First-principles data

crystal & symmetry & theory & result \\
\hline
Y2Sc2CBi2 & I4/mmm, no. 139 & r2SCAN & Y 4d electron count per atom (filled states) 2.1; Sc 3d electron count per atom (filled states) 1.8; occupied Sc 3d band center relative to the Fermi level -2.52 eV; C 2p electron count per atom (filled states) 3.5; occupied C 2p band center relative to the Fermi level -2.87 eV; Bi 6s electron count per atom (filled states) 1.6 \\
zinc pyroarsenate (Zn2As2O7) & C2/m, no. 12 & r2SCAN & nearest-neighbour bond length d(As–O) 1.67 Å; nearest-neighbour bond length d(Zn–O) 2.01 Å \\